Simulation summary

tetragonal Pd5Rh4Si4 (I4/m, #87) by r2SCAN → first-neighbor distance r(Rh–Si) 2.37 Å, first-neighbor distance r(Pd–Si) 2.52 Å
YPSe3S (P-1) by r²SCAN+rVV10 → first-neighbor distance r(P–S) 2.01 Å, first-neighbor distance r(P–Se) 2.22 Å, first-neighbor distance r(Y–S) 2.72 Å
orthorhombic Cu7Ca3Ge4 (Imm2, #44) by r2SCAN → first-neighbor distance r(Cu–Ge) 2.46 Å, first-neighbor distance r(Cu–Cu) 2.48 Å, first-neighbor distance r(Ca–Cu) 2.83 Å
tetragonal In6IrSr (P4/mmm, #123) by r2SCAN → first-neighbor distance r(Ir–In) 2.77 Å, first-neighbor distance r(In–In) 2.79 Å, first-neighbor distance r(Sr–In) 3.56 Å
cubic PtMgRa2O6 (Fm-3m, #225) by r2SCAN → first-neighbor distance r(Pt–O) 1.97 Å, first-neighbor distance r(Mg–O) 2.13 Å, first-neighbor distance r(Ra–O) 2.90 Å
trigonal V3TiC2As2 (P3m1, #156) by r2SCAN → first-neighbor distance r(V–C) 2.08 Å, first-neighbor distance r(Ti–C) 2.13 Å, first-neighbor distance r(V–As) 2.51 Å
monoclinic Nb3Ca2Ge4 (P21/c, #14) by r2SCAN → first-neighbor distance r(Nb–Ge) 2.59 Å, first-neighbor distance r(Ge–Ge) 2.61 Å, first-neighbor distance r(Ca–Ge) 2.88 Å
orthorhombic Ga2Pd2Ir (Cmmm, #65) by r2SCAN → first-neighbor distance r(Pd–Ga) 2.55 Å, first-neighbor distance r(Ir–Ga) 2.63 Å
RbPbPrBr6 (P-31c) by r²SCAN+rVV10 → first-neighbor distance r(Pr–Br) 2.92 Å, first-neighbor distance r(Pb–Br) 3.02 Å, first-neighbor distance r(Rb–Br) 3.38 Å
triclinic C9H5O5Re (P-1, #2) by r²SCAN+rVV10 → first-neighbor distance r(H–O) 1.02 Å, first-neighbor distance r(H–C) 1.08 Å, first-neighbor distance r(C–O) 1.16 Å, first-neighbor distance r(C–C) 1.41 Å, first-neighbor distance r(Re–C) 1.90 Å
Ti3NbAl2N2 (P3m1) by r2SCAN → first-neighbor distance r(Ti–N) 2.06 Å, first-neighbor distance r(Nb–N) 2.19 Å, first-neighbor distance r(Ti–Al) 2.82 Å
KZnPO4 (Pna21) by r2SCAN → first-neighbor distance r(P–O) 1.53 Å, first-neighbor distance r(Zn–O) 1.93 Å, first-neighbor distance r(K–O) 2.70 Å